First-principles data

gaseous CoCp(CO)(PH3), name: carbonyl(cyclopentadienyl)(phosphine)cobalt by ωB97M-V without VV10//ωB97X-D3(BJ) → dipole moment 2.31 D
gallium nitride (GaN), silicon at the nitrogen position, charge 0, spin 1/2, about C1 symmetry, nucleus: Ga with 4 N at 1.92 to 1.95 Å, 5.0 Å from the atom with the most spin by r²SCAN on HSE06 geometries (remark: the isotropic part lacks core polarization; in a test radical the isotropic part was over 25% off the all-electron value) → isotropic ⁶⁹Ga hyperfine coupling a 18.3 MHz, axial ⁶⁹Ga hyperfine coupling b (A∥ = a + 2b) 3.50 MHz
S on O's site near the interface of amorphous Al2O3 on monolayer MoS2, at a depth of 1.0 Å in amorphous Al2O3 from interface 1, 3-fold coordinated by Al by HSE06+D3(BJ) (remark: one site in one model; includes a wider rearrangement of the stack; not converged with the cell's size; this method missed its lab check; includes rebonding) → mass-weighted displacement ΔQ between the charge states (+2/0) 78.9 amu^½ Å
SrTiO3 with the perovskite structure, (111) epi layer, fully strained to SrIrO3, sp. gr. C1c1 by GGA-PBEsol (remark: not checked against measurements; its symmetry isn't settled) → lowest zone-center optical phonon (20-atom cell, no LO-TO splitting) 27 cm-1, highest zone-center optical phonon (20-atom cell, no LO-TO splitting) 811 cm-1
trigonal FOY, interstitial nitrogen atom by DD-RSH-CAM → distance from the N atom to its nearest neighbour, O (charge +3) 1.23 Å, distance from the N atom to its nearest neighbour, O (charge +2) 1.33 Å, distance from the N atom to its nearest neighbour, O (charge +1) 1.44 Å, distance from the N atom to its nearest neighbour, O (charge -1) 1.46 Å
gas-phase reaction WEt6 + NH3 → WEt5(NH2) + C2H6 by ωB97M-V//PBE0-D3(BJ) (remark: not checked against measurements) → reaction enthalpy at 298 K -108.4 kJ/mol, Gibbs energy of reaction at 298 K and 1 bar -106 kJ/mol, Gibbs energy of reaction at 500 K and 1 bar -105 kJ/mol, Gibbs energy of reaction at 700 K and 1 bar -105 kJ/mol
La on Mo's site in free-standing monolayer 2H-MoS2 by rev-vdW-DF2 (remark: a further charge may be stable) → most stable charge with Fermi level in mid gap -1 e
single Mg dopant replacing a host atom 4.6 Å under the Nb(110) surface by BEEF-vdW on rescaled rev-vdW-DF2 geometries (remark: the same calculation in rev-vdW-DF2 missed its lab check on pure metals) → substitution energy (Mg taken from solid Mg, Nb returned to solid Nb) 0.81 eV